Simulation summary

* AlN (P63mc), ordered alloy with As on 1 of 8 N sites, wurtzite structure, neutral Al8N7As cell of symmetry P3m1, in tension along [0001], other stresses relaxed: r²SCAN transverse strain (along [2-1-10], at 11.2% tensile strain) -1.5 %, transverse strain (along [2-1-10], at 11.9% tensile strain) -1.5 %
* InGaZnO4 (R3m) with Ge on 25% of the Zn sites (3.1×10²¹ cm⁻³), crystal with Ga and Zn in separate layers, periodic array of neutral dopants, at the undoped r2SCAN lattice, no spin-orbit coupling: r²SCAN (remark: not checked against measurements) dopant scattering potential for electrons (rms matrix element times cell volume, between states 1.12 Å⁻¹ apart and 2.69 eV from the band edge) 58 eV Å³